Simulation summary

Ta (Im-3m), Co on Ta's site
functional: r2SCAN
remark: the same calculation in PBEsol missed its lab check
isotropic elastic dipole (positive for lattice expansion): -8.9 eV

fluorite-type CoSi2 (Fm-3m), Ni on Co's site
functional: PBEsol
remark: not checked against measurements
isotropic elastic dipole (positive for lattice expansion): 0.9 eV

β-nickel monoaluminide, Ru(Ni) center
functional: RPBE
remark: not checked against measurements
isotropic elastic dipole (positive for lattice expansion): 3.2 eV

3C-silicon carbide, Cl(C) center, in its lowest form at each charge
functional: r2SCAN
remark: not checked against measurements
principal value of the isotropic elastic dipole tensor, P, for q = +2 and E_F = E_VBM (positive = expansive): 15.6 eV

MgO (Fm-3m), Al on Mg's site, in its lowest form at each charge
functional: r2SCAN
remark: not checked against measurements
principal value of the isotropic elastic dipole tensor, P, for q = +1 and E_F = E_VBM (positive = expansive): -3.4 eV

carbon (Fd3̄m), Se(C) center, in its lowest form at each charge
functional: r2SCAN
principal value of the isotropic elastic dipole tensor, P, for q = +2 and E_F = E_VBM (positive = expansive): 32.8 eV

Ag (Fm-3m), Al on Ag's site
functional: r2SCAN
remark: the same calculation in PBEsol missed its lab check
isotropic elastic dipole (positive for lattice expansion): -1.6 eV

B2 ruthenium aluminide (Pm3̄m), Ag(Al) center
functional: PBEsol
remark: not checked against measurements
isotropic elastic dipole (positive for lattice expansion): 5.4 eV

gallium arsenide, As(Ga) center, in its lowest form at each charge
functional: r2SCAN
principal value of the isotropic elastic dipole tensor, P, for q = +2 and E_F = E_VBM (positive = expansive): 3.5 eV

copper, Heᵢ center, in the lowest form on its migration path
functional: RPBE
remark: the same calculation in PBEsol missed its lab check
isotropic elastic dipole (positive for lattice expansion): 10.2 eV

fluorite-type nickel disilicide, Zn(Ni) center
functional: PBEsol
remark: not checked against measurements
isotropic elastic dipole (positive for lattice expansion): 10.7 eV

silicon, Se(Si) center, in its lowest form at each charge
functional: r2SCAN
principal value of the isotropic elastic dipole tensor, P, for q = +1 and E_F = E_VBM (positive = expansive): 3.3 eV

aluminum, Be(Al) center
functional: RPBE
remark: the same calculation in PBEsol missed its lab check
isotropic elastic dipole (positive for lattice expansion): -3.7 eV

niobium, Ge(Nb) center
functional: PBEsol
remark: this method missed its lab check
isotropic elastic dipole (positive for lattice expansion): -4.1 eV

tungsten, Ti(W) center
functional: PBEsol
remark: this method missed its lab check
isotropic elastic dipole (positive for lattice expansion): -1.3 eV

Rh (Fm-3m), Zn on Rh's site
functional: r2SCAN
remark: the same calculation in PBEsol missed its lab check
isotropic elastic dipole (positive for lattice expansion): -0.4 eV

molybdenum, Ga(Mo) center
functional: r2SCAN
remark: the same calculation in PBEsol missed its lab check
isotropic elastic dipole (positive for lattice expansion): -2.4 eV

titanium nitride, V(N) center
functional: r2SCAN
remark: not checked against measurements
isotropic elastic dipole (positive for lattice expansion): -0.9 eV

hcp titanium, Si(Ti) center
functional: r2SCAN
remark: the same calculation in PBEsol missed its lab check
isotropic elastic dipole (positive for lattice expansion): -5.3 eV

iridium, Bᵢ center, in the lowest form on its migration path
functional: PBEsol
remark: this method missed its lab check
isotropic elastic dipole (positive for lattice expansion): 20.7 eV

indium phosphide, Ge(P) center, in its lowest form at each charge
functional: r2SCAN
principal value of the isotropic elastic dipole tensor, P, for q = -1 and E_F = E_VBM (positive = expansive): 2.8 eV

germanium, C(Ge) center, in its lowest form at each charge
functional: DD-r2SCAN
principal value of the isotropic elastic dipole tensor, P, for q = 0 (positive = expansive): -12.4 eV

rock-salt tantalum carbide (Fm3̄m), Si(Ta) center
functional: r2SCAN
remark: not checked against measurements
isotropic elastic dipole (positive for lattice expansion): -7.2 eV

B1 zirconium nitride, Sn(Zr) center
functional: RPBE
remark: not checked against measurements
isotropic elastic dipole (positive for lattice expansion): 8.0 eV